W2TiSnS8 (P-6m2)
functional: LDA
remark: doubtful: it includes the strain energy of another functional's geometry
formation energy: -0.82 eV per atom

Hf2TaNi2Si3 (Cm)
functional: SevenNet-0 (machine-learned potential)
formation energy: -0.83 eV per atom

K2AgMnF6 (Fm-3m)
functional: PW91
remark: doubtful: it includes the strain energy of another functional's geometry
formation energy: -2.36 eV per atom

SnGeSi2O8 (Imm2)
functional: MACE-MPA-0 (machine-learned potential)
formation energy: -2.20 eV per atom

TaVMoO8 (Cm)
functional: r2SCAN
formation energy: -2.52 eV per atom

Mg5In (R32)
functional: PW91
formation energy: -0.05 eV per atom

WC-type TaC (P-6m2)
functional: PET-OMAD-S (machine-learned potential)
formation energy: -0.25 eV per atom
observed: TaC (phase not stated): formation enthalpy = -144.1 kJ/mol (single crystal, 298.15 K, extrapolated to x = 1 from TaC_x data, oxygen bomb calorimetry)

Ge3Hf3N8 (R3)
functional: PET-OMAD-S (machine-learned potential)
formation energy: -0.78 eV per atom